When Ni3Sn-type Ti3In is calculated with DFT (r2SCAN), the lattice constant a is 5.900 Å and the c lattice constant is 4.771 Å. When it is measured, a = 5.92 Å (D0_19 (Ni3Sn type), 298 K, X-ray diffraction). We ran DFT (r2SCAN) on Mg3Cd3S4Te2 [P3m1] and found that its lattice constant a is 4.248 Å and its c lattice constant is 20.92 Å.